Calculated properties

Crystal; Space group; Functional; Remark; ΔEf [eV atom⁻¹]
IrPtCuAl; F-43m; SCAN; -; -0.6
RbNaZnSe2; #119; r2SCAN; -; -1.1
Ti3Cu2Pd; #123; r2SCAN; -; -0.2
Cd3Al3SbAs2Se3; #8; PBEsol; -; -0.5
Zr4InO2Se; P-6m2; LDA; -; -1.8
In2Ga4P3Sb3; P3m1; SCAN+rVV10; doubtful: it includes the strain energy of another functional's geometry; -0.2
La2Br4ICl; #38; r2SCAN; -; -2.4
Ga3B4P7; #160; r2SCAN; -; -0.2